- NbHfGe$_{2}$O$_{8}$ (P-4m2), at 3 GPa: PBE DOS within ~0.4 eV of E$_{F}$ 0.177 states/eV per atom
- SnZrHfSiO$_{8}$ (Pmmm): PBEsol volume per atom 11 Å3/atom
- CoPt$_{3}$GeSi$_{3}$ (Pm), at 16 GPa: PET-OMat-S (machine-learned potential) volume per atom 14 Å3/atom
- HgSrPBr (Pmm2): PBE+D3(BJ) lowest q = 0 optical phonon frequency ν$_{opt}$ (minus sign if imaginary) 40.91 1/cm